Calculated properties

amorphous InGaZnO4 (cooled at 270 K/ps), O atom (bonded to 3 Ga at 1.82 to 2.09 Å), defect-free, quenched sample 3
functional: r²SCAN
remark: such values missed their lab check; a learned potential made the glass
¹⁷O quadrupolar coupling constant C_Q: 5.13 MHz
η (EFG): 0.06

amorphous In-Zn oxide (In:Zn = 1:1), O atom (bonded to 3 In and 1 Zn; 3.15 Å from the defect) at an O vacancy holding one H (charge +1; as H on metal; the missing O was bonded to 1 In and 3 Zn; nearest metals Zn at 1.7 Å, In at 2.2 Å, Zn at 2.4 Å, Zn at 2.5 Å and In at 3.3 Å)
functional: LAK on r2SCAN geometries
remark: such values missed their lab check; a learned potential made the glass
¹⁷O quadrupolar coupling constant C_Q: 1.04 MHz

amorphous Ga-Zn-O with Ga:Zn = 1:2, O atom (bonded to 1 Ga and 2 Zn at 1.78 to 1.96 Å), defect-free, quenched sample 2
functional: r²SCAN
remark: such values missed their lab check; a learned potential made the glass
¹⁷O quadrupolar coupling constant C_Q: 5.51 MHz
η (EFG): 0.40

amorphous phase of In-Ga-Zn-O with 2:2:1 cation stoichiometry, O atom (bonded to 1 In, 1 Ga and 1 Zn at 1.82 to 2.16 Å), defect-free, quenched sample 1
functional: r2SCAN with semicore states
remark: such values missed their lab check; a learned potential made the glass
¹⁷O quadrupolar coupling constant C_Q: 4.37 MHz

amorphous In-Ga-O with In:Ga = 1:5, O atom (bonded to 3 Ga; 3.16 Å from the defect) at an O vacancy holding one H (charge -1; as H on metal; the missing O was bonded to 3 Ga; nearest metals Ga at 1.8 Å, Ga at 1.9 Å, Ga at 2.2 Å, Ga at 3.3 Å and Ga at 3.9 Å)
functional: r²SCAN
remark: such values missed their lab check; a learned potential made the glass; metals trap two of the electrons, and in HSE06 such forms are almost never as stable as charge +1
¹⁷O quadrupolar coupling constant C_Q: -4.53 MHz
η (EFG): 0.33

amorphous phase of In-Ga-Zn-O with 4:1:1 cation stoichiometry, O atom (bonded to 3 In; 3.99 Å from the defect) at interstitial H (charge +1; as a hydroxyl; nearest metals In at 2.3 Å, In at 2.6 Å, Zn at 2.6 Å, In at 2.6 Å and In at 2.8 Å)
functional: HSE06 on r2SCAN geometries
remark: such values missed their lab check; a learned potential made the glass
¹⁷O quadrupolar coupling constant C_Q: 5.49 MHz

amorphous In-Ga-Zn oxide (In:Ga:Zn = 3:1:2), O atom (bonded to 1 In, 1 Ga and 2 Zn at 1.87 to 2.17 Å), defect-free, quenched sample 1
functional: r2SCAN with semicore states
remark: such values missed their lab check; a learned potential made the glass
¹⁷O quadrupolar coupling constant C_Q: -3.10 MHz

amorphous phase of In-Ga-Zn-O with 2:1:1 cation stoichiometry, O atom (bonded to 3 In and 1 Zn; 3.50 Å from the defect) at an O vacancy (charge 0; the missing O was bonded to 2 In, 1 Ga and 1 Zn; nearest metals Zn at 1.4 Å, In at 2.3 Å, In at 2.4 Å, Ga at 2.4 Å and Zn at 3.5 Å)
functional: LAK on r2SCAN geometries
remark: such values missed their lab check; a learned potential made the glass; it may ionize in a larger cell
¹⁷O quadrupolar coupling constant C_Q: 2.28 MHz

amorphous In-Ga oxide (In:Ga = 1:1), O atom (bonded to 4 In at 2.16 to 2.32 Å), defect-free, quenched sample 4
functional: r2SCAN with semicore states
remark: such values missed their lab check; a learned potential made the glass
¹⁷O quadrupolar coupling constant C_Q: -1.96 MHz

amorphous In-Ga-Zn oxide (In:Ga:Zn = 1:2:1), O atom (bonded to 4 In at 2.11 to 2.50 Å), defect-free, quenched sample 4
functional: HSE06 on r2SCAN geometries
remark: such values missed their lab check; a learned potential made the glass
¹⁷O quadrupolar coupling constant C_Q: 2.44 MHz

a-Ga₂O₃, O atom (bonded to 3 Ga; 3.73 Å from the defect) at interstitial H (charge -1; as a hydroxyl; nearest metals Ga at 2.6 Å, Ga at 2.6 Å, Ga at 2.8 Å, Ga at 2.9 Å and Ga at 3.1 Å)
functional: LAK on r2SCAN geometries
remark: such values missed their lab check; a learned potential made the glass; metals trap two of the electrons, and in HSE06 such forms are almost never as stable as charge +1; includes a lasting rearrangement of the glass
¹⁷O quadrupolar coupling constant C_Q: 5.13 MHz

amorphous In-Ga-Zn oxide (In:Ga:Zn = 4:2:3), O atom (bonded to 2 In and 2 Zn; 3.94 Å from the defect) at an O vacancy holding two H (charge 0; as two H on metals; the missing O was bonded to 3 In and 1 Zn; nearest metals Zn at 2.1 Å, In at 2.2 Å, In at 2.3 Å, In at 2.5 Å and Zn at 3.1 Å)
functional: r²SCAN
remark: such values missed their lab check; a learned potential made the glass
¹⁷O quadrupolar coupling constant C_Q: -2.07 MHz
η (EFG): 0.60

amorphous phase of In-Ga-Zn-O with 2:1:2 cation stoichiometry, O atom (bonded to 3 In; 2.94 Å from the defect) at interstitial H (charge -1; as H on metal; nearest metals Zn at 1.6 Å, Ga at 1.8 Å, In at 3.0 Å, Zn at 3.5 Å and In at 3.5 Å)
functional: HSE06 on r2SCAN geometries
remark: such values missed their lab check; a learned potential made the glass; usually not the lowest form at this charge; includes a lasting rearrangement of the glass
¹⁷O quadrupolar coupling constant C_Q: 5.88 MHz

amorphous phase of In-Ga-Zn-O with 10:1:1 cation stoichiometry, O atom (bonded to 4 In at 2.15 to 2.32 Å), defect-free, quenched sample 2
functional: HSE06 on r2SCAN geometries
remark: such values missed their lab check; a learned potential made the glass
¹⁷O quadrupolar coupling constant C_Q: 1.88 MHz

amorphous phase of In-Ga-Zn-O with 1:3:6 cation stoichiometry, O atom (bonded to 1 Ga and 2 Zn; 3.03 Å from the defect) at an O vacancy holding one H (charge -1; as H on metal; the missing O was bonded to 1 Ga and 3 Zn; nearest metals Zn at 1.4 Å, Zn at 1.4 Å, Zn at 1.6 Å, Zn at 3.4 Å and Zn at 3.4 Å)
functional: r²SCAN
remark: such values missed their lab check; a learned potential made the glass; metals trap two of the electrons, and in HSE06 such forms are almost never as stable as charge +1
¹⁷O quadrupolar coupling constant C_Q: 5.33 MHz
η (EFG): 0.26

amorphous In-Zn-O with In:Zn = 1:3, O atom (bonded to 2 In and 2 Zn; 3.68 Å from the defect) at an O vacancy holding one H (charge -1; as H on metal; the missing O was bonded to 1 In and 3 Zn; nearest metals Zn at 1.5 Å, Zn at 2.0 Å, Zn at 2.1 Å, In at 2.1 Å and In at 3.5 Å)
functional: HSE06 on r2SCAN geometries
remark: such values missed their lab check; a learned potential made the glass; it may ionize in a larger cell; metals trap two of the electrons, and in HSE06 such forms are almost never as stable as charge +1; the sign means little, as η is near 1
¹⁷O quadrupolar coupling constant C_Q: -2.13 MHz

amorphous Ga-Zn-O with Ga:Zn = 2:1, O atom (bonded to 3 Ga and 1 Zn; 2.74 Å from the defect) at interstitial H (charge +1; as a hydroxyl; nearest metals Zn at 2.2 Å, Zn at 2.4 Å, Zn at 2.5 Å, Ga at 2.7 Å and Zn at 2.9 Å)
functional: r²SCAN
remark: such values missed their lab check; a learned potential made the glass
¹⁷O quadrupolar coupling constant C_Q: -1.93 MHz
η (EFG): 0.76

amorphous In-Ga-Zn oxide (In:Ga:Zn = 5:1:3), O atom (bonded to 2 In and 2 Zn; 2.88 Å from the defect) at an O vacancy holding one H (charge -1; as H on metal; the missing O was bonded to 1 Ga and 2 Zn; nearest metals In at 1.6 Å, In at 1.8 Å, Zn at 1.9 Å, Zn at 3.5 Å and In at 3.6 Å)
functional: r²SCAN
remark: such values missed their lab check; a learned potential made the glass; it may ionize in a larger cell; metals trap two of the electrons, and in HSE06 such forms are almost never as stable as charge +1
¹⁷O quadrupolar coupling constant C_Q: 1.92 MHz
η (EFG): 0.30

amorphous In-Ga oxide (In:Ga = 1:2), O atom (bonded to 3 Ga; to 1 In and 2 Ga without the defect; 2.05 Å from the defect) at interstitial H (charge -1; as a hydroxyl; nearest metals In at 2.6 Å, In at 2.7 Å, Ga at 2.9 Å, Ga at 3.0 Å and Ga at 3.2 Å)
functional: LAK on r2SCAN geometries
remark: such values missed their lab check; a learned potential made the glass; metals trap two of the electrons, and in HSE06 such forms are almost never as stable as charge +1; includes a lasting rearrangement of the glass
¹⁷O quadrupolar coupling constant C_Q: 4.32 MHz

amorphous In-Ga-Zn oxide (In:Ga:Zn = 1:1:4), O atom (bonded to 1 Ga and 3 Zn at 1.91 to 2.13 Å), defect-free, quenched sample 4
functional: r2SCAN with semicore states
remark: such values missed their lab check; a learned potential made the glass
¹⁷O quadrupolar coupling constant C_Q: 3.03 MHz